Calculated properties

[r2SCAN+rVV10] Hf(NEtMe)4 adsorbed on W(110), with half a layer of O in threefold hollows (2×1), coverage 0.59 per nm², intact (remark: partly dissociated, with a bond stretched by over 18%; at best metastable, as a reacted form is lower in r2SCAN+rVV10): deformation energy of the surface = 0.81 eV, deformation energy of the adsorbate = 3.14 eV, interaction energy of the deformed adsorbate and surface = -6.57 eV, nonlocal dispersion term of the adsorption energy = -1.62 eV
[binary-encounter-Bethe (BEB) theory on Hartree-Fock orbitals with an ωB97M-V threshold] gaseous BH2(iPr), name: isopropylborane (remark: not checked against measurements): total electron-impact ionization cross section at 12 eV = 0.146 Å², total electron-impact ionization cross section at 15 eV = 1.01 Å², total electron-impact ionization cross section at 20 eV = 3.46 Å², total electron-impact ionization cross section at 30 eV = 7.16 Å², total electron-impact ionization cross section at 50 eV = 10.2 Å², total electron-impact ionization cross section at 70 eV = 10.8 Å²
[PBEsol (partly with r2SCAN force constants) + T-matrix and Boltzmann transport] 3C-SiC, Te substituting for C, charge +2, no free-carrier scattering, 1e20 defects/cm³ (remark: the same calculation in r2SCAN missed its lab check on dopants that give free carriers; the defect's scattering is probably a little low; may not be converged in the phonon mesh): lattice thermal conductivity at 200 K = 208 W/(m K), lattice thermal conductivity at 400 K = 135 W/(m K), lattice thermal conductivity at 600 K = 100 W/(m K)
[one-shot HSE06 on r2SCAN+rVV10 orbitals and geometries] m-HfO2 (-101) slab in vacuum (P21/c, 8 cation layers), with 1 NH3 taken up on each face per 35 Å² cell (remark: not checked against measurements): surface energy (mean of both faces, relative to the crystal and free NH3 at 0 K) = 0.95 J/m², energy relative to the bulk monoclinic (P21/c) phase and free NH3 at 0 K = 256.1 meV per cation, energy change from the bare film (per NH3 taken up, negative if favorable) = -1.140 eV
[DFT (PBEsol)] the asymmetric 82° grain boundary (-5 5 -6)/(2 1 -1) in θ-CuAl2 (remark: not checked against measurements; sensitive to the k-points): grain boundary energy = 0.34 J/m²
[PBE0-D3(BJ)//ωB97X-D3(BJ)] gas-phase dissociative ionization e⁻ + InCl2(OEt) → InCl(OEt)⁺ + Cl + 2 e⁻ (remark: not checked against measurements): thermochemical threshold energy at 0 K = 11.19 eV
[ωB97X-D3(BJ)] gaseous LaMe2(OH), name: hydroxodimethyllanthanum: zero-point energy = 2.111 eV
[DD-PBE0 on HSE06 geometries] alpha-Al2O3 (space group R-3c), Zn on Al's site, charge 0, spin 1/2, about C1 symmetry, nucleus: O with 3 Al at 1.83 to 1.94 Å and 1 Zn at 2.12 Å, 2.6 Å from the atom with the most spin: isotropic ¹⁷O hyperfine coupling a = -0.88 MHz, axial ¹⁷O hyperfine coupling b (A∥ = a + 2b) = -6.46 MHz, quadrupole coupling eQVzz/h of ¹⁷O = 1.84 MHz, net spin on the atom (in its Voronoi cell) = 0.034 electrons
[ωB97M-V//ωB97X-D3(BJ)] vapor-phase conversion of Mo(CO)5 into MoH(OH)(CO)5 via H2O oxidative addition (remark: this method missed its lab check on activation energies): activation enthalpy at 298 K (from separated reactants, singlet path) = 101.7 kJ/mol
[r2SCAN with spin–orbit coupling + Boltzmann transport with a constant relaxation time] cementite-type Pd3P, r2SCAN structure, axes c < a < b (remark: the same calculation in r2SCAN missed its lab check on Hall coefficients for a constant mean free path): ordinary weak-field Hall coefficient at 295 K (negative if electron-like) (field along a) = 0.689 ×10⁻¹⁰ m³/C, ordinary weak-field Hall coefficient at 295 K (negative if electron-like) (field along b) = -0.643 ×10⁻¹⁰ m³/C, ordinary weak-field Hall coefficient at 295 K (negative if electron-like) (field along c) = -1.69 ×10⁻¹⁰ m³/C, ordinary weak-field Hall coefficient at 295 K (negative if electron-like) (averaged over directions) = -0.548 ×10⁻¹⁰ m³/C
[r2SCAN ΔSCF on r2SCAN+rVV10 geometries] bare TiSi2 (001) substrate (C54 phase), Sn atom (in C2H6NSn; bonded to N, and to Si of the surface) of reacted Sn(NMe2)4 (split into C2H6NSn (on Si and Ti), 2 × C2H6N (on Ti) and C2H6N (on Si)), coverage 0.64 per nm² (remark: not checked against measurements; the thin slab distorts; the surface is metastable, as it has a lower form; other products may be lower): core-level Sn 3d5/2 binding-energy shift (relative to Sn bonded to 4 N in gaseous Sn(NMe2)4, after adding the adsorbate-free surface's work function) = -2.22 eV, initial-state part of the Sn 3d5/2 shift (relative to Sn bonded to 4 N in gaseous Sn(NMe2)4, after adding the adsorbate-free surface's work function) = 0.10 eV, final-state (screening) part of the Sn 3d5/2 shift (relative to Sn bonded to 4 N in gaseous Sn(NMe2)4, after adding the adsorbate-free surface's work function) = -2.32 eV
[harmonic transition-state theory on optB88-vdW//rev-vdW-DF2] SiBr4_ads → SiBr3_ads + Br_ads on silicon-terminated Mo3Si(110) (remark: the same calculation in rev-vdW-DF2 missed its lab check on barriers; DFT didn't follow the whole path): log10 of the forward rate constant in s⁻¹ (200 °C) = 11.5, log10 of the forward rate constant in s⁻¹ (300 °C) = 11.7, log10 of the forward rate constant in s⁻¹ (400 °C) = 11.9, log10 of the backward rate constant in s⁻¹ (300 °C, per site at unit coverages) = -2.4, log10 of the reaction probability per collision from the gas (300 °C) = 0.0
[HSE06 ΔSCF] (001)Si/SiO2 structure (model no. 2), O atom (bonded to 2 Si at 1.62 to 1.64 Å with an angle of 144°; 3.5 Å from the defect's centre; 2.8 Å into the Si from the interface) at a regular Si-Si bond with added H (charge 0; spin moment 1 μB; 1.8 Å into the Si from the interface) in a stack (remark: atoms' shifts narrowly missed their lab check; one small model of the interface; the mean of any spin-split line; atoms move off their sites; the passivant doesn't stay bonded at the defect; the named bond stays whole, and another breaks): core-level O 1s binding-energy shift (relative to the same atom without the defect) = -0.15 eV
[transition-state theory on rev-vdW-DF2//r2SCAN+rVV10 (no better than guessing on published processes)] native tungsten oxide, modeled as amorphous WO3 with 4.1 OH groups per nm², relative to amorphous HfO2 with 6.7 OH groups per nm², initial uptake of tetrakis(dimethylamido)hafnium after the inhibitor acetylacetone (enol) (100 Pa; a layer with a one-molecule gap in each cell wherever it stays), precursor at 10 Pa (remark: this method missed its lab check on sticking probabilities; first steps on ideal surfaces, not a film's selectivity; one patch of a glass that a learned potential made; the limits are for a further step that takes 1 s or no time; this approach missed its lab check on selectivity; uptake on HfO2 is rough; uptake on oxidised W is rough): lower limit of log10 of the uptake rate on oxidised W over that on HfO2 (150 °C) = 10.9, lower limit of log10 of the uptake rate on oxidised W over that on HfO2 (250 °C) = 10.8, upper limit of log10 of the uptake rate on oxidised W over that on HfO2 (150 °C) = 20.4, upper limit of log10 of the uptake rate on oxidised W over that on HfO2 (250 °C) = 18.5
[r2SCAN molecular dynamics] α-cristobalite SiO2(101) slab bearing 4.9 fluorine atoms per square nanometer, recoil ejection of F from the surface, kick along the outward normal to the F atom, which has 1 F-Si bond to the surface and is outermost, 1.63 nm² cell at 0 K, one trajectory after a recoil of 8.315 eV: kinetic energy of the F along the normal (at 6.14 fs) = 6.24 eV, kinetic energy of the F along the normal (at 13.64 fs) = 3.76 eV, kinetic energy of the F along the normal (at 23.45 fs) = 2.06 eV, kinetic energy of the F along the normal (at 33.95 fs) = 1.32 eV, kinetic energy of the F along the normal (at 49.29 fs) = 0.88 eV, kinetic energy of the F along the normal (at 66.99 fs) = 0.65 eV
[ωB97X-D3(BJ)] gaseous ZnMe(SiMe3)⁻, doublet, anion of: methyl(trimethylsilyl)zinc (remark: the ion is at best metastable): Zn-C distance (center to ligand) = 2.023 Å, Zn-Si distance = 2.420 Å, C-Zn-Si angle = 134 degrees